Computed values

Hf₂Se₆Ti (R3̄) by optB86b-vdW (remark: doubtful: it includes the strain energy of another functional's geometry) -> ΔHf -1.27 eV per atom
ordered Hf₀.₅Ti₀.₅C (P4/mmm) by LDA (remark: doubtful: it includes the strain energy of another functional's geometry) -> ΔHf -0.91 eV per atom